r2SCAN+rVV10 predicts that a-Al₂O₃-SnO₂-In₂O₃-Ga₂O₃ (molar ratio 26.7:47.3:15.3:10.7) (remark: a learned potential made the glass; this method failed its lab check; its conductivities tend to be low) has a thermal conductivity at 300 K from Allen-Feldman theory of 0.803 W/(m K) and a thermal diffusivity (300 K) of 0.330 mm²/s.

r2SCAN+rVV10 predicts that a-In₂O₃-ZnO-HfO₂ (molar ratio 23.5:42:34.6) (remark: a learned potential made the glass; this method failed its lab check; its conductivities tend to be low) has a thermal conductivity at 300 K from Allen-Feldman theory of 0.802 W/(m K) and a thermal diffusivity (300 K) of 0.309 mm²/s.

r2SCAN+rVV10 gives a-In₀.₆₆Zn₀.₃₄O₁.₃₃ (remark: a learned potential made the glass; this method failed its lab check; its conductivities tend to be low) a thermal conductivity at 300 K from Allen-Feldman theory of 0.765 W/(m K) and a thermal diffusivity (300 K) of 0.303 mm²/s.

r2SCAN+rVV10 gives a-Si₆₅N₃₀O₅ (2.504 g/cm3) (remark: a learned potential made the glass; this method failed its lab check; its conductivities tend to be low) a thermal conductivity at 300 K from Allen-Feldman theory of 0.845 W/(m K) and a thermal diffusivity (300 K) of 0.470 mm²/s.

r2SCAN+rVV10 predicts that a-Ga₃₀In₁₀Te₆₀ (remark: a learned potential made the glass; this method failed its lab check; its conductivities tend to be low) has a thermal conductivity at 300 K from Allen-Feldman theory of 0.150 W/(m K) and a thermal diffusivity (300 K) of 0.124 mm²/s.

r2SCAN+rVV10 predicts that a-Ge₅₀Se₅₀ (remark: a learned potential made the glass; this method failed its lab check; its conductivities tend to be low) has a thermal conductivity at 300 K from Allen-Feldman theory of 0.205 W/(m K) and a thermal diffusivity (300 K) of 0.137 mm²/s.

r2SCAN+rVV10 gives a-Zn₀.₆₅Sn₀.₃₅O₁.₃₅ (remark: a learned potential made the glass; this method failed its lab check; its conductivities tend to be low) a thermal conductivity at 300 K from Allen-Feldman theory of 0.816 W/(m K) and a thermal diffusivity (300 K) of 0.308 mm²/s.

r2SCAN+rVV10 gives a-S₅₈Ge₄₂ (remark: a learned potential made the glass; this method failed its lab check; its conductivities tend to be low) a thermal conductivity at 300 K from Allen-Feldman theory of 0.238 W/(m K) and a thermal diffusivity (300 K) of 0.161 mm²/s.

r2SCAN+rVV10 predicts that a-ZnO-Ga₂O₃-SnO₂-WO₃ (molar ratio 56.5:13:16.9:13.6) (remark: a learned potential made the glass; this method failed its lab check; its conductivities tend to be low) has a thermal conductivity at 300 K from Allen-Feldman theory of 0.727 W/(m K) and a thermal diffusivity (300 K) of 0.284 mm²/s.

r2SCAN+rVV10 predicts that a-SiO₂-GeO₂ (27 mol% GeO₂, balance SiO₂) (remark: a learned potential made the glass; the cells have voids; this method failed its lab check; its conductivities tend to be low) has a thermal conductivity at 300 K from Allen-Feldman theory of 0.775 W/(m K) and a thermal diffusivity (300 K) of 0.462 mm²/s.

r2SCAN+rVV10 predicts that a-Te₅₁Si₄₉ (remark: a learned potential made the glass; this method failed its lab check; its conductivities tend to be low) has a thermal conductivity at 300 K from Allen-Feldman theory of 0.135 W/(m K) and a thermal diffusivity (300 K) of 0.117 mm²/s.

r2SCAN+rVV10 predicts that a-HfO₂-La₂O₃-TiO₂ (molar ratio 66.3:12.4:21.3) (remark: a learned potential made the glass; this method failed its lab check; its conductivities tend to be low) has a thermal conductivity at 300 K from Allen-Feldman theory of 0.791 W/(m K) and a thermal diffusivity (300 K) of 0.327 mm²/s.

r2SCAN+rVV10 predicts that amorphous Si71Ca29 oxynitride with 66% N (remark: a learned potential made the glass; this method failed its lab check; its conductivities tend to be low) has a thermal conductivity at 300 K from Allen-Feldman theory of 0.987 W/(m K) and a thermal diffusivity (300 K) of 0.484 mm²/s.

r2SCAN+rVV10 gives a-ZrO₂-SiO₂-TeO₂ (32 mol% ZrO₂ and 17 mol% SiO₂, balance TeO₂) (remark: a learned potential made the glass; this method failed its lab check; its conductivities tend to be low) a thermal conductivity at 300 K from Allen-Feldman theory of 0.593 W/(m K) and a thermal diffusivity (300 K) of 0.288 mm²/s.

r2SCAN+rVV10 gives amorphous As22Se78 (remark: a learned potential made the glass; this method failed its lab check; its conductivities tend to be low) a thermal conductivity at 300 K from Allen-Feldman theory of 0.136 W/(m K) and a thermal diffusivity (300 K) of 0.104 mm²/s.

r2SCAN+rVV10 gives a-Nb₂O₅-Al₂O₃-TeO₂ (molar ratio 22.2:4.4:73.4) (remark: a learned potential made the glass; this method failed its lab check; its conductivities tend to be low) a thermal conductivity at 300 K from Allen-Feldman theory of 0.589 W/(m K) and a thermal diffusivity (300 K) of 0.285 mm²/s.

r2SCAN+rVV10 gives a-Si₀.₇₅Ba₀.₁₅Al₀.₁O₁.₄N₀.₂₇ (remark: a learned potential made the glass; the cells have voids; this method failed its lab check; its conductivities tend to be low) a thermal conductivity at 300 K from Allen-Feldman theory of 0.811 W/(m K) and a thermal diffusivity (300 K) of 0.453 mm²/s.

r2SCAN+rVV10 predicts that a-Te₈₄Ge₈Sb₈ (remark: a learned potential made the glass; this method failed its lab check; its conductivities tend to be low) has a thermal conductivity at 300 K from Allen-Feldman theory of 0.136 W/(m K) and a thermal diffusivity (300 K) of 0.120 mm²/s.

r2SCAN+rVV10 predicts that a-Ge₄₆Se₃₁Ga₁₂As₁₁ (remark: a learned potential made the glass; this method failed its lab check; its conductivities tend to be low) has a thermal conductivity at 300 K from Allen-Feldman theory of 0.257 W/(m K) and a thermal diffusivity (300 K) of 0.162 mm²/s.

r2SCAN+rVV10 predicts that a-Zn₀.₃₅In₀.₃₃Ga₀.₃₂O₁.₃₂₅ (remark: a learned potential made the glass; this method failed its lab check; its conductivities tend to be low) has a thermal conductivity at 300 K from Allen-Feldman theory of 0.762 W/(m K) and a thermal diffusivity (300 K) of 0.297 mm²/s.

r2SCAN+rVV10 gives amorphous Hf52Ba48 oxide (remark: a learned potential made the glass; this method failed its lab check; its conductivities tend to be low) a thermal conductivity at 300 K from Allen-Feldman theory of 0.534 W/(m K) and a thermal diffusivity (300 K) of 0.272 mm²/s.

r2SCAN+rVV10 predicts that a-In₂O₃-Al₂O₃ (40 mol% Al₂O₃, balance In₂O₃) (remark: a learned potential made the glass; this method failed its lab check; its conductivities tend to be low) has a thermal conductivity at 300 K from Allen-Feldman theory of 0.789 W/(m K) and a thermal diffusivity (300 K) of 0.323 mm²/s.

r2SCAN+rVV10 predicts that a-Se₈₁Ge₉As₅Sb₅ (remark: a learned potential made the glass; this method failed its lab check; its conductivities tend to be low) has a thermal conductivity at 300 K from Allen-Feldman theory of 0.132 W/(m K) and a thermal diffusivity (300 K) of 0.103 mm²/s.

r2SCAN+rVV10 predicts that amorphous Si66Zr23Zn11 oxide (remark: a learned potential made the glass; this method failed its lab check; its conductivities tend to be low) has a thermal conductivity at 300 K from Allen-Feldman theory of 0.748 W/(m K) and a thermal diffusivity (300 K) of 0.394 mm²/s.